Computed values

Crystal & Space group & Case & Method & Remark & Result \\
\hline
ordered Hf0.5Zr0.5O2 & Pc, #7 & zinc at the hafnium position, polar orthorhombic phase, Hf and Zr in alternate (001) planes, charge -1, spin 1/2, about C1 symmetry, nucleus: O with 2 Zr at 2.05 to 2.14 Å and 1 Hf at 2.15 Å, 2.77 Å from the atom with the most spin & HSE06 & this charge is never the stable one & ¹⁷O isotropic hyperfine coupling constant -5.48 MHz; ¹⁷O anisotropic hfi parameter (A∥ − a)/2 -4.36 MHz; electric quadrupole interaction constant eQV_zz/h of O-17 2.23 MHz; EFG asymmetry parameter η 0.73; net spin within the atom's Voronoi cell 0.022 electrons; N_s↑ − N_s↓ in the atom's PAW sphere 0.001 electrons \\
theta-Al2O3 & - & nitrogen at the oxygen position paired with an aluminum monovacancy, charge 0, spin 1, on the Al site with 4 O at a mean 1.77 Å and the O site with 3 Al at a mean 1.83 Å, about Cs symmetry, nucleus: O with 3 Al at 1.76 to 1.89 Å, 2.35 Å from the atom with the most spin, mean of 2 alike & r2SCAN on HSE06 geometries & in a test radical the isotropic part was over 25% off the all-electron value & ¹⁷O isotropic hyperfine coupling constant -13.7 MHz; ¹⁷O anisotropic hfi parameter (A∥ − a)/2 -5.13 MHz \\
bixbyite Y2O3 & - & oxygen self-interstitial paired with the oxygen self-interstitial, charge +1, spin 1/2, about C1 symmetry, nucleus: O with 1 O at 1.32 Å and 3 Y at 2.33 to 2.64 Å, 1.32 Å from the atom with the most spin & PBEsol on HSE06 geometries & - & ¹⁷O isotropic hyperfine coupling constant -11.3 MHz; ¹⁷O anisotropic hfi parameter (A∥ − a)/2 -54.7 MHz; electric quadrupole interaction constant eQV_zz/h of O-17 -14.4 MHz; net spin within the atom's Voronoi cell 0.324 electrons \\
β-Ga2O3 & C2/m, #12 & lithium at the gallium position paired with the hydrogen interstitial, charge +1, spin 1, on the Ga site with 4 O at a mean 1.84 Å, about Cs symmetry, nucleus: O with 3 Ga at 1.85 to 2.01 Å, 2.44 Å from the atom with the most spin, mean of 2 alike & r2SCAN on HSE06 geometries & in a test radical the isotropic part was over 25% off the all-electron value & ¹⁷O isotropic hyperfine coupling constant -23.8 MHz; ¹⁷O anisotropic hfi parameter (A∥ − a)/2 -16.3 MHz \\
HfO2 & Pca21, #29 & silicon at the hafnium position paired with silicon at the hafnium position, charge +1, spin 1/2, about C1 symmetry, nucleus: O with 1 Si at 1.76 Å and 2 Hf at 2.17 to 2.29 Å, 2.23 Å from the atom with the most spin & r2SCAN on HSE06 geometries & a lower, rearranged state exists; the electron may be partly the host's own; in a test radical the isotropic part was over 25% off the all-electron value & ¹⁷O isotropic hyperfine coupling constant -51.0 MHz; ¹⁷O anisotropic hfi parameter (A∥ − a)/2 -40.7 MHz \\
MgO & - & fluorine at the oxygen position paired with a magnesium monovacancy, charge +1, spin 1, about Cs symmetry, nucleus: O with 5 Mg at 2.13 to 2.24 Å, 2.96 Å from the atom with the most spin & DD-PBE0 on HSE06 geometries & HSE06, which gave the structure, may spread the hole too far & ¹⁷O isotropic hyperfine coupling constant -25.6 MHz; ¹⁷O anisotropic hfi parameter (A∥ − a)/2 -60.4 MHz; electric quadrupole interaction constant eQV_zz/h of O-17 -15.4 MHz; net spin within the atom's Voronoi cell 0.822 electrons \\
ZrSiO4 & I41/amd, #141 & lanthanum at the zirconium position paired with the hydrogen interstitial, charge +2, spin 1, about C1 symmetry, nucleus: O with 1 Si at 1.64 Å and 2 Zr at 2.15 to 2.79 Å, with the most spin & HSE06 & the defect's images may have set the spin's place & ¹⁷O isotropic hyperfine coupling constant -19.9 MHz; ¹⁷O anisotropic hfi parameter (A∥ − a)/2 -51.5 MHz; electric quadrupole interaction constant eQV_zz/h of O-17 -11.5 MHz; EFG asymmetry parameter η 0.68; net spin within the atom's Voronoi cell 0.641 electrons; N_s↑ − N_s↓ in the atom's PAW sphere 0.010 electrons \\
hexagonal La2O3 & - & aluminum at the lanthanum position paired with germanium at the lanthanum position, charge 0, spin 1/2, about C1 symmetry, nucleus: O with 1 Ge at 1.80 Å and 3 La at 2.55 to 2.71 Å, 1.8 Å from the atom with the most spin, mean of 2 alike & DD-PBE0 on HSE06 geometries & this charge is never the stable one & ¹⁷O isotropic hyperfine coupling constant -41.4 MHz; ¹⁷O anisotropic hfi parameter (A∥ − a)/2 -17.3 MHz; electric quadrupole interaction constant eQV_zz/h of O-17 -5.25 MHz; net spin within the atom's Voronoi cell 0.101 electrons \\
zircon-type HfSiO4 & - & nickel at the hafnium position, charge 0, spin 1, about C1 symmetry, nucleus: O with 1 Si at 1.63 Å, 1 Hf at 2.06 Å and 1 Ni at 2.14 Å, 2.14 Å from the atom with the most spin & PBEsol on HSE06 geometries & - & ¹⁷O isotropic hyperfine coupling constant -18.3 MHz; ¹⁷O anisotropic hfi parameter (A∥ − a)/2 -5.36 MHz; net spin within the atom's Voronoi cell 0.056 electrons \\
monoclinic ZrO2 & - & technetium at the zirconium position, charge -3, spin 1, about C1 symmetry, nucleus: O with 3 Zr at 2.06 to 2.16 Å, 2.96 Å from the atom with the most spin & r2SCAN on HSE06 geometries & this charge is never the stable one; the ground state is unsure; in a test radical the isotropic part was over 25% off the all-electron value & ¹⁷O isotropic hyperfine coupling constant -13.9 MHz; ¹⁷O anisotropic hfi parameter (A∥ − a)/2 -2.23 MHz \\
α-quartz GeO2 & - & hafnium at the germanium position paired with an oxygen monovacancy, charge +1, spin 1/2, about C1 symmetry, nucleus: O with 2 Ge at 1.74 to 1.78 Å, 1.78 Å from the atom with the most spin & PBEsol on HSE06 geometries & this charge is never the stable one & ¹⁷O isotropic hyperfine coupling constant -23.7 MHz; ¹⁷O anisotropic hfi parameter (A∥ − a)/2 -22.1 MHz; electric quadrupole interaction constant eQV_zz/h of O-17 -6.52 MHz; net spin within the atom's Voronoi cell 0.131 electrons \\
alpha-quartz SiO2 & - & carbon at the silicon position paired with the potassium interstitial, charge 0, spin 1/2, about C1 symmetry, nucleus: O with 1 C at 1.31 Å and 1 Si at 1.62 Å, 1.31 Å from the atom with the most spin & HSE06 & - & ¹⁷O isotropic hyperfine coupling constant -73.9 MHz; ¹⁷O anisotropic hfi parameter (A∥ − a)/2 -15.5 MHz; electric quadrupole interaction constant eQV_zz/h of O-17 -10.0 MHz; EFG asymmetry parameter η 0.16; net spin within the atom's Voronoi cell 0.090 electrons; N_s↑ − N_s↓ in the atom's PAW sphere 0.008 electrons \\
ZnO & - & nitrogen at the oxygen position paired with the lithium interstitial, charge +1, spin 1/2, about Cs symmetry, nucleus: O with 4 Zn at 1.93 to 2.00 Å, 3.14 Å from the atom with the most spin & DD-PBE0 on HSE06 geometries & - & ¹⁷O isotropic hyperfine coupling constant -11.5 MHz; ¹⁷O anisotropic hfi parameter (A∥ − a)/2 -6.70 MHz; electric quadrupole interaction constant eQV_zz/h of O-17 0.35 MHz; net spin within the atom's Voronoi cell 0.037 electrons \\
rutile SnO2 & - & palladium at the tin position, charge +1, spin 1/2, about C2v symmetry, nucleus: O with 1 Pd at 1.95 Å and 2 Sn at 2.27 Å, with the most spin & PBEsol on HSE06 geometries & - & ¹⁷O isotropic hyperfine coupling constant -13.1 MHz; ¹⁷O anisotropic hfi parameter (A∥ − a)/2 -49.6 MHz; electric quadrupole interaction constant eQV_zz/h of O-17 1.73 MHz; net spin within the atom's Voronoi cell 0.340 electrons \\
bixbyite In2O3 & Ia-3 & As on O's site, charge +2, spin 1/2, about C1 symmetry, nucleus: O with 4 In at 2.14 to 2.24 Å, 3.56 Å from the atom with the most spin & HSE06 & this charge is never the stable one & ¹⁷O isotropic hyperfine coupling constant -12.2 MHz; ¹⁷O anisotropic hfi parameter (A∥ − a)/2 -5.54 MHz; electric quadrupole interaction constant eQV_zz/h of O-17 1.63 MHz; EFG asymmetry parameter η 0.47; net spin within the atom's Voronoi cell 0.037 electrons; N_s↑ − N_s↓ in the atom's PAW sphere 0.002 electrons \\